Computed values

* TiCoRhSi (space group Cmme, no. 67), 1 + 1 superlattice: PBEsol heat of formation -0.80 eV atom⁻¹
* 2H-tungsten ditelluride (space group P6_3/mmc, no. 194): HSE06 (remark: doubtful: it includes the strain energy of another functional's geometry) heat of formation -0.12 eV atom⁻¹ [observed: WTe2 (Pmn21): formation enthalpy = -38 kJ/mol, or -0.131 eV/atom (single crystal, 298.15 K, fluorine combustion calorimetry)]
* ordered AlSe0.5S0.5 (space group Cmme, no. 67), 2 + 2 superlattice: r2SCAN heat of formation -0.71 eV atom⁻¹
* RuNiAu2 (space group P4mm, no. 99): r2SCAN (remark: doubtful: the cells may be in different spin or electronic states, so their differences needn't come from the stated change) heat of formation 0.21 eV atom⁻¹
* In4Bi (space group P-3m1, no. 164): r2SCAN heat of formation 0.06 eV atom⁻¹
* LiBaCaCuO4 (space group Pmmm, no. 47), 1 + 1 superlattice: RPA@r²SCAN heat of formation -2.08 eV atom⁻¹
* MgPb2SnSe4 (space group C2/m, no. 12): r2SCAN heat of formation -0.78 eV atom⁻¹
* ordered Fe3Si0.5Ge0.5 (space group Pm-3, no. 200), 1 + 1 superlattice: HSE06 (remark: doubtful) heat of formation -0.16 eV atom⁻¹
* Mn2Co2SiGe (space group P-3m1, no. 164), 2 + 2 superlattice: LDA heat of formation -0.32 eV atom⁻¹
* ordered Al0.5In0.5Se (space group Pmmm, no. 47), 3 + 3 superlattice: PBEsol heat of formation -0.50 eV atom⁻¹
* Ta2GaC (space group R3m, no. 160): PBEsol heat of formation -0.58 eV atom⁻¹
* Pd2NiPtSi2 (space group P-4m2, no. 115), 1 + 1 superlattice: HSE06 heat of formation -0.81 eV atom⁻¹
* Mg2YSiGe (space group Cmmm, no. 65), 1 + 1 superlattice: rSCAN (remark: doubtful: it includes the strain energy of another functional's geometry) heat of formation -0.46 eV atom⁻¹
* Rb2ZrI3Br3 (space group R3m, no. 160), 1 + 1 superlattice: HSE06 heat of formation -1.64 eV atom⁻¹
* cubic barium metaplumbate: LDA (remark: doubtful: it includes the strain energy of another functional's geometry) heat of formation -2.08 eV atom⁻¹
* CaBeSbH (space group P3m1): PET-MAD-S 1.6 (machine-learned potential) heat of formation -0.67 eV atom⁻¹
* GeBiSe (space group C2/m, no. 12): r2SCAN (remark: doubtful: it includes the strain energy of another functional's geometry) heat of formation -0.08 eV atom⁻¹
* Pd4Ag2AlGa (space group Pmmm, no. 47), 1 + 1 superlattice: HSE06 heat of formation -0.67 eV atom⁻¹
* CsAuHgTeSe (space group Aem2, no. 39), 1 + 1 superlattice: vdW-DF3-opt2 (remark: doubtful: it includes the strain energy of another functional's geometry) heat of formation -0.47 eV atom⁻¹
* GaBiSe (space group C2/m): r²SCAN+D3(BJ) heat of formation -0.38 eV atom⁻¹
* PdPt2NiGe2 (space group P3m1): MACE-MPA-0 (machine-learned potential) heat of formation -0.36 eV atom⁻¹
* ordered Ta0.5Nb0.5S2 (space group R3m, no. 160), 1 + 1 superlattice: HSE06+D3(BJ) heat of formation -1.26 eV atom⁻¹
* ZrIr2Si (space group Cmcm, no. 63): PET-OMAD-S (machine-learned potential) heat of formation -0.96 eV atom⁻¹
* tetragonal Mo2B (space group I4/mcm): MACE-MPA-0 (machine-learned potential) heat of formation -0.34 eV atom⁻¹ [observed: formation enthalpy = -106.8 kJ/mol (tetragonal)]